When Rh on B's site in h-BN (P63/mmc) is calculated with r²SCAN+rVV10 with HSE06 band edges (remark: such peaks were too low in GaN), the emission peak energy for radiative hole capture in charge state -1 is 3.19 eV.

We ran scalar-relativistic r²SCAN on a two-atom system of uncharged Na and Ar in free space (lowest state found, V(r)/(Z_1Z_2e²/4πε_0r)) (remark: not checked against measurements) and found that its Coulomb screening function at an internuclear distance of 2.6 Å is 0.000210, its Coulomb screening function at an internuclear distance of 2.8 Å is 0.000141, its Coulomb screening function at an internuclear distance of 3 Å is 0.000100 and its Coulomb screening function at an internuclear distance of 3.25 Å is 6.57e-05.

We ran transition-state theory on PBEsol with r²SCAN+rVV10's prefactor on a single Cu adatom on two layers of pseudomorphic Ta on W(110) (remark: not checked against measurements; the added element's arrangement is assumed) and found that its k_hop per path along the easiest direction (T = 25 °C) is 5e+06 s⁻¹, its k_hop per path along the easiest direction (T = 100 °C) is 6.1e+07 s⁻¹, its k_hop per path along the easiest direction (T = 250 °C) is 1.1e+09 s⁻¹ and its k_hop per path along the easiest direction (T = 400 °C) is 5.1e+09 s⁻¹.

We ran HSE06-D3(BJ)//r²SCAN+rVV10 on the reaction C3H8(g) → CH(CH3)2* + H* (dissociative adsorption) at two neighbouring top atoms (bare C and bare C) on otherwise H-saturated 4H-SiC(000-1) (surface supercell of 0.98 nm²) (remark: not checked against measurements) and found that its pre-reaction adsorption energy, negative when bound is -0.40 eV and its energy of the product relative to the separated reactants is -3.23 eV.

We ran B3LYP-D4/C-PCM on the first intermediate of Si–N bond scission in Si(NH2)3-NHCH3 (SiCN cluster model) by aqueous OH⁻ (3 further explicit waters, etchant at 1 mol/L, associative path; at this point: adduct) and found that its length of the Si–N bond to the leaving group is 1.895 angstrom, its length of the new Si-O bond is 1.820 angstrom and its new bond–leaving group bond angle is 178 deg.

We ran HSE06 on r²SCAN+rVV10 geometries on P42/nmc tetragonal Hf0.25Zr0.75O2 containing 3.12% cerium on the metal sites (fully relaxed, single Zr24Hf7CeO64 SQS) (remark: the same calculation in r2SCAN+rVV10 missed its lab check) and found that its E − E_Pca2_1 is 36.2 meV per formula unit.

When the bcc W(110) / Os2Al3-type Ru2Al3(110) junction (listed from the bottom up, matched at 13:3 surface cells, strained by up to 2%, each crystal's close-packed rows turned from the last one's by 1°) is calculated with r2SCAN (remark: this method missed its lab check; an idealized interface), the interfacial work of adhesion, Ru2Al3 overlayer on W is 4.46 J m⁻².

We ran DD-r²SCAN + one-dimensional multiphonon theory with HSE06 coupling on an iridium substitutional on hafnium in monoclinic hafnium dioxide (spin state with total moment 1 μB for defect charge -2 and 0 μB for defect charge -3) (remark: one charge is never the lowest (negative U); such values missed their lab check badly, and real capture can be far faster) and found that its σn (direct multiphonon, 300 K, q = -2) is 2.5e-20 cm².

We ran rev-vdW-DF2 with HSE06 band edges on a molybdenum substitutional on gallium in GaP (gallium(III) phosphide) (μi = μi(pure element) for every species) (remark: not checked against measurements) and found that its defect formation energy at mid-gap is 2.44 eV and its thermodynamically stable charge state at EF = E_VBM + Eg/2 is 0.00 e.

When polar orthorhombic (Pca21) HfO2 with La on 6.25% of the cation sites, Y on 6.25% of the cation sites and compensating vacancies on 3.12% of the O sites (stress-free, one quasi-random Hf28La2Y2O62 cell, single domain, axis 1 the long one and 3 along the polarization as counted from fluorite) is calculated with r²SCAN+rVV10 (remark: not checked against measurements), the C44 is 67 GPa, the C55 is 69 GPa and the C66 is 91 GPa.

When the gas-phase dissociative electron attachment e⁻ + Ir(iPr-amd)(CO)2 → Ir(iPr-amd)(CO)⁻ + CO (iPr-amd: N,N'-diisopropylacetamidinato) is calculated with r²SCAN-D4//ωB97X-D3(BJ) (remark: not checked against measurements), the thermodynamic threshold energy at 0 K is 1.81 eV.

When the gas-phase reaction InCp + NH3 → In(NH2) + CpH is calculated with CCSD(T)//PBE0-D3(BJ) (remark: not checked against measurements; the saddle lies below the separated products; the barrier from the reactants' complex may be much higher), the ΔH^‡ at 298 K for one step, referenced to isolated reactants is 113.3 kJ mol⁻¹.

When dissociative electron capture by gaseous TiCl3(NH2) to form the TiCl3⁻ anion and neutral NH2 is calculated with ωB97M-V//ωB97X-D3(BJ) (remark: not checked against measurements; unsure, as CCSD(T) disagrees), the thermodynamic threshold energy at 0 K is 1.02 eV.

We ran PBEsol on Hf at the Σ5 (310)[001] symmetric tilt grain boundary in fcc Cu (one solute atom per 0.81 nm²) (remark: the same calculation in r2SCAN missed its lab check) and found that its solute segregation energy to the lowest-energy site from a substitutional site in bulk Cu (negative if bound) is -1.52 eV.

When silicon at an interstitial site in Ta (tantalum metal) (Im-3m) is calculated with r2SCAN, the Bader charge on Si is -1.25 e, the atomic magnetic moment of silicon is 0.0 μ_B, the defect relaxation volume is 21.5 Å3 and the minimum Si-Ta distance is 2.31 angstrom.

When an O atom (bonded to 3 In; 2.90 Å from the defect) at interstitial H (charge +1; as a hydroxyl; nearest metals In at 2.6 Å, In at 2.7 Å, In at 2.8 Å, Ga at 2.8 Å and In at 3.0 Å) in amorphous In-Ga-Zn oxide (In:Ga:Zn = 3:1:1) is calculated with r2SCAN (remark: such values missed their lab check; a learned potential made the glass), the nuclear quadrupole coupling constant C_Q of ¹⁷O is 5.54 MHz and the ηQ is 0.37.

We ran ωB97M-V/SMD//B3LYP-D4 with 12 explicit outer waters on the reaction of [Sn(OH)4(H2O)2] with C6H6O2 in water to give [Sn(C6H4O2)(OH)2(H2O)2] and 2 H2O (ligand, in any protonation state: catecholate) (remark: not checked against measurements, and ωB97M-V/SMD's mean absolute error on binding constants is 1.8 log units) and found that its log K at 25 °C is 5.4 and its ΔG° of reaction at 25 °C is -30.9 kJ mol⁻¹.

When an I atom (bonded to Si, and to Ru of the surface) of intact adsorbed SiH2I2 on Ru(0001)-(2×2) with 0.25 ML of O in hcp sites (surface coverage 0.99 nm⁻²) is calculated with r²SCAN ΔSCF on r²SCAN+rVV10 geometries (remark: its lab check passed, but had no case like this; at best metastable, as a reacted form is lower), the I 3d5/2 core-electron binding energy (CEBE) from EF on a scale anchored to one measured line is 619.35 eV.

We ran PBEsol on HSE06 geometries on Al on Ga's site next to interstitial F in InGaZnO4 (P2/m) (Ga and Zn ordered in rows, charge 0, spin 1/2, about C1 symmetry, nucleus: In with 6 O at 2.14 to 2.25 Å, 4.94 Å from the atom with the most spin) (remark: the isotropic part lacks core polarization) and found that its isotropic hyperfine coupling constant a_iso for ¹¹⁵In is -7.40 MHz and its anisotropic ¹¹⁵In hyperfine interaction constant b (A∥ = a + 2b) is 0.35 MHz.

We ran transition-state theory on r²SCAN+rVV10 on the reaction [C5H15N2Si]* + Ru(tmm)(CO)3 → [C5H15N2Si]Ru(tmm)(CO)2* + CO (Ru(tmm)(CO)3 = tricarbonyl(trimethylenemethane)ruthenium) at a full inhibitor layer of tris(dimethylamino)(methyl)silane (bound by SiMe(NMe2)3 + H* → SiC5H15N2* + C2H7N; 1.4 per nm²) on a-SiO2 (4.1 OH/nm²) (10 Pa gas pressure, 1.45 nm² cell) (remark: not checked against measurements; an unconfirmed saddle; one patch of a glass that a learned potential made; the slab has a lower form; with estimated vibrations) and found that its log₁₀ of the Arrhenius prefactor for the surface reaction starting from the adsorbed state, in s⁻¹, at 250 °C is 11.9 and its log10(k/s⁻¹) from the adsorbed state at 250 °C is -6.9.

When Si–N bond cleavage in Si(NH2)3-NHBH2 (a cluster model of SiBN) by OH⁻ in aqueous solution (1 M etchant, 3 more waters treated explicitly, associative channel) is calculated with LC-ωPBE-D3(BJ)/SMD//B3LYP-D4 (remark: this method missed its lab check; the change with temperature is unreliable; ωB97M-V's Si-N barriers are far below those from measured etch rates), the log10 of the reaction rate per bond in 1/s from the Eyring equation at 80 °C with 1 M etchant is -0.4.

We ran r²SCAN ΔSCF on HSE06 geometries on a Hf atom (bonded to 7 O at 2.05 to 2.23 Å; 1.8 Å into the amorphous HfO2 from the interface) in a stack of HfO2-covered, indium-terminated InP(001) (remark: atoms' shifts narrowly missed their lab check; one small model of the interface; the frozen core made Hf's shifts 21% too large in test molecules) and found that its Hf 4f core-electron binding energy shift (ΔCEBE), with the a-HfO2 interior average set to zero is -0.26 eV.

We ran RPBE on a native silicon interstitial in Pt2Si (diplatinum silicide) (I4/mmm) (remark: not checked against measurements) and found that its effective formation energy at 300 °C and exact stoichiometry is 2.77 eV.

We ran PBEsol ΔSCF on r²SCAN geometries on Ag on Al's site in alpha-Al2O3 (R-3c) (charge -2, atom: Al with 6 O at 1.87 to 1.95 Å, 3.0 Å from the defect) (remark: such values missed their lab check, which had only other elements) and found that its Al 2p core-level shift (CLS) referenced to the ideal bulk crystal is -1.17 eV.